Calculated properties

N on O's site in amorphous In-Ga-Zn oxide (In:Ga:Zn = 2:1:3), mean over sites by HSE06 hybrid DFT (remark: a learned potential made the glass; not checked against measurements, and a related check on crystals missed) → ε(+1/−1) − E$_{v}$ 1.61 eV
hexagonal Na$_{2}$CdSn (space group P6$_{3}$/mmc), cell and coordinates from the r²SCAN meta-GGA by r²SCAN + spin-orbit coupling + Boltzmann transport with a constant mean free path (remark: the same calculation in r2SCAN missed its lab check; its Fermi surface is small, so slight doping could change this greatly; so anisotropic that a polycrystal's value can lie far from the mean) → ordinary Hall coefficient for B ∥ a and ω$_{cτ}$ ≪ 1 at 295 K (R$_{H}$ < 0 for electrons) -264 ×10⁻¹⁰ m³/C, R$_{H}$ (ordinary, B → 0, B ∥ c, T = 295 K, negative if electron-like) 225 ×10⁻¹⁰ m³/C, ordinary ⟨R$_{H}$⟩ (295 K, B → 0, orientation average) -101 ×10⁻¹⁰ m³/C
Cu (111), bare, reaction pyrrole → NC4H4* + H* (by N-H scission), supercell area of 0.88 nm² by optB88-vdW//r²SCAN+rVV10 (remark: not checked against measurements) → E(adsorbed products) − E(separated reactants), with the surface annealed -0.29 eV
cation-deficient wurtzite ZnO with 4.17% of cation sites vacant to compensate Ti on 4.17% of cation sites, fully relaxed, single Zn$_{44}$Ti$_{2}$O$_{48}$ SQS by r²SCAN+rVV10 (remark: this method missed its lab check) → in-plane optical dielectric constant (perpendicular to c) 4.22, high-frequency relative permittivity ε$_{∞}$ along c 4.29
reaction cyclo[CCCCHCH]* → CCHCHCC* on Sc/Si-terminated ScSi(010) (axes c < a < b) by harmonic transition-state theory on RPBE//rev-vdW-DF2 → log10 of the forward rate constant in s⁻¹ at 200 °C 1.5, log10 of the forward rate constant in s⁻¹ at 300 °C 3.6, log10 of the forward rate constant in s⁻¹ at 400 °C 5.0, base-10 logarithm of the reverse reaction rate constant in s⁻¹ at 300 °C 10.6
Ru(0001) fully covered with fcc-site H, C atom (bonded to 2 H and 2 C; one of 2 alike) of intact adsorbed BuNH2, 0.99 nm⁻² coverage by RPBE ΔSCF on r²SCAN+rVV10 geometries (remark: not checked against measurements; the hole is probably overscreened in this small cell) → core-level C 1s binding-energy shift (relative to C bonded to 2 H and 2 C in gaseous BuNH2, 1.52 and 1.53 Å from its heavy neighbours, after adding the adsorbate-free surface's work function) -0.63 eV
wurtzite AlN doped with 8.33% Sc on the cation sites, (0001) film, +1% epitaxial strain, one Al$_{44}$Sc$_{4}$N$_{48}$ SQS supercell by r²SCAN+rVV10 → mean Z* of Al normal to the c axis 2.56 e, mean Z*$_{zz}$ of Al (z ∥ c) 2.72 e, mean Z* of Sc normal to the c axis 2.92 e, mean Z*$_{zz}$ of Sc (z ∥ c) 3.20 e, mean Z* of N normal to the c axis -2.59 e, mean Z*$_{zz}$ of N (z ∥ c) -2.76 e
the aqueous cleavage of the Si-O bond of Si(CH3)2(OH)-OSi(OH)3 (a cluster model of a low-k organosilicate) by water, 3 further explicit waters, in pure water, associative path by LC-ωPBE-D3(BJ)/SMD//B3LYP-D4 (remark: this method missed its lab check) → free energy of activation ΔG$_{act}$ (25 °C, max. rise from reactants or any prior minimum) 130.2 kJ/mol, log10 of the Eyring rate constant per bond (s⁻¹) in pure water at 25 °C -10.0
gas-phase reaction e + WF$_{4}$Cl → WF$_{3}$Cl + F⁺ + 2e by CCSD(T)//ωB97X-D3(BJ) (remark: not checked against measurements; a ground state's spin is unsure) → thermochemical threshold E$_{th}$(0 K) 22.08 eV
oxygen vacancy near the a-HfO$_{2}$/a-In$_{2}$O$_{3}$ interface, site with 1 Hf and 2 In neighbors in amorphous In$_{2}$O$_{3}$, 0.5 Å away from interface 2, electron chemical potential at the a-In$_{2}$O$_{3}$ VBM, with respect to O$_{2}$ molecules by HSE06 hybrid DFT (remark: one site in one model; not checked against measurements) → defect formation energy E$_{f}$ for q = +1 1.18 eV, defect formation energy E$_{f}$ for q = 0 3.58 eV
Mo(NtBu)2(NMe2)2 adsorbed on Si(100)-(2×1), with one OH and one H on each dimer, and every OH on the same side of the row, molecularly adsorbed at 0.42 per nm² by r²SCAN+rVV10 (remark: at best metastable, as a reacted form is lower in r2SCAN+rVV10) → energy cost of deforming the surface to its adsorbed geometry 0.29 eV, ΔE$_{def}$ of the adsorbate 0.16 eV, interaction energy of adsorbate and substrate frozen in their adsorbed geometries -1.45 eV, dispersion component of the adsorption energy from the nonlocal correlation functional -0.60 eV
cation-deficient wurtzite ZnO with 4.17% of cation sites vacant to compensate La on 8.33% of cation sites, cell and ions relaxed to zero stress, one Zn$_{42}$La$_{4}$O$_{48}$ SQS cell, single ferroelectric domain by r²SCAN+rVV10 (remark: not checked against measurements) → piezoelectric coefficient e$_{33}$ 1.34 C/m2, piezoelectric coefficient e$_{31}$ -0.48 C/m2, piezoelectric coefficient e$_{15}$ -0.28 C/m2, e31,f -1.15 C/m2
cubic W (space group Im$\bar{3}$m), isotropic in-plane tensile strain, (100) orientation, out-of-plane lattice spacing optimized by r2SCAN meta-GGA (remark: not checked against measurements) → theoretical biaxial strength at the first true-stress peak 35.8 GPa, nominal equibiaxial strain at the stress maximum 9 %, ideal biaxial strength normalised to the biaxial modulus (σ$_{max}$/M) 0.057
an isolated pair of neutral H and Zn atoms, lowest electronic state found, spin-unrestricted by scalar-relativistic r²SCAN → ⟨S²⟩ value at R = 1.2 Å 0.76, ⟨S²⟩ value at R = 1.3 Å 0.76, ⟨S²⟩ value at R = 1.4 Å 0.76
isolated slab with 8 metal-atom layers built from bulk P21/c ZrO$_{2}$ in the (011) orientation, HCl coverage of 1 per 38 Å² on each side by r²SCAN+rVV10 (remark: not checked against measurements) → bulk-referenced out-of-plane strain between cation planes 1 and 2 (labeled from the surface, two-face average) -8.1 %, bulk-referenced out-of-plane strain between cation planes 2 and 3 (labeled from the surface, two-face average) 2.7 %, bulk-referenced out-of-plane strain between cation planes 3 and 4 (labeled from the surface, two-face average) -0.9 %, bulk-referenced out-of-plane strain between cation planes 4 and 5 (labeled from the surface, two-face average) 0.9 %
amorphous Si$_{3}$N$_{4}$ with 4.3 NH$_{2}$ and 4.3 NH per 100 Å² of surface, reaction N-H* + RuCp2 → N-Ru(C5H5)* + CpH (RuCp2 = bis(cyclopentadienyl)ruthenium) at a full inhibitor layer of acetylacetone (enol) (bound by Hacac + NH2* → C5H7O2* + NH3; 3.4 per nm²), lateral cell area 1.16 nm², under 10 Pa of gas by transition-state theory on HSE06-D3(BJ)//r²SCAN+rVV10 (remark: not checked against measurements; from a constrained structure, not a true saddle; its edge-sharing tetrahedra may be unusually reactive; one patch of a glass that a learned potential made; the slab has a lower form; with estimated vibrations) → E$_{a}$(from adsorbed state, 250 °C) in the Arrhenius rate law 6.41 eV, log10 of the first-order rate constant for reaction of the adsorbed species, in s⁻¹, at 250 °C -50.0, lg of the reactive collision probability at the surface at 250 °C -61.4